Calculated properties

## ZrCu4Mg in F-43m, #216
HSE12 results
calculated E_g: 0.0 eV

## ZnCd4Se2Te3 in Cm, #8
mBEEF results
remark: doubtful: it includes the strain energy of another functional's geometry
formation energy: -0.6 eV atom⁻¹